Formula; Space group; Case; Method; Remark; Result
Li4Mn3CrO8; C2/m; -; PBEsol+DMFT at 600 K; -; "magnetic ions' share of the states at the poorer edge of the gap by DMFT, taken as 0 if there is no gap or a wide band sets it 52 %; mean lasting moment of the Mn atoms by DMFT 3.9 μB"
lithium strontium germanate; I-42m; -; GGA-PBE; -; energy of formation -2.23 eV per atom
Ba2Pd4GaSn; P2_1/m; -; r2SCAN+rVV10; -; energy of formation -0.73 eV per atom
CuTaF6; I4/m; -; HSE; -; calculated least direct gap 2.87 eV
Th2O2NH; P-4m2; -; r²SCAN; -; volume 14.7 Å³ per atom
CaTm2Se4; P2/m; -; HSE; 4f levels left out; calculated band gap 1.89 eV
La2CuPtO6; P2_1/c; -; r²SCAN; -; "largest atomic moment 0.63 μB; magnetisation 0.09 T; lead of parallel spins over the best other order 3 meV per magnetic atom"
Li3CuS2; R3m; share: 20; PBE0 with 20% exact exchange; -; band gap by PBE0 with 20% exact exchange 3.36 eV
Sc3SeI7; P3m1; -; r2SCAN+rVV10; -; volume 35.2 Å³ per atom
VReBr6; P4_2/m; -; r2SCAN+U+rVV10; -; energy of formation -0.70 eV per atom
NaGeCl3; P63; -; rev-vdW-DF2; -; net moment 0.00 μB per atom
Na2Cr2GeO6; C2; -; GGA-PBE; -; calculated band gap 2.18 eV
K2Sc4O7; P-31m; -; GGA-PBE; -; volume 14.5 Å³ per atom
Ca2FeF6; P-3m1; -; r²SCAN; -; energy of formation -3.57 eV per atom
LaTeCl; Pnma; -; GGA-PBE; -; volume 28.8 Å³ per atom
BaPb; P2_12_12_1; -; GGA-PBE; -; net moment 0.00 μB per atom